When Ag4AuO4 (space group No. 87) is calculated with r2SCAN (remark: metallic, and in good metals electrons carry most of the heat), the B/G is 6.29, the P-wave velocity VP is 3.53 km s⁻¹, the transverse sound velocity is 1.28 km s⁻¹, the average speed of sound is 1.45 km s⁻¹, the θD is 181 K and the κL,min is 0.59 W/(m K). When Nd2As4O9 (space group No. 2) is calculated with r2SCAN, the energy separation between the two highest valence bands is 0.09 eV.